Calculated properties

According to PBEsol (partly with r2SCAN force constants) + T-matrix and Boltzmann transport, Ga replacing Si (Ga_Si) in 3C-SiC [#216] (defect charge -1, concentration 1e20 cm⁻³, carrier-phonon scattering not included) (remark: the same calculation in r2SCAN missed its lab check on dopants that give free carriers; may not be converged in the phonon mesh) has a lattice thermal conductivity at 300 K (with only the defect's mass change) of 257 W/(m K).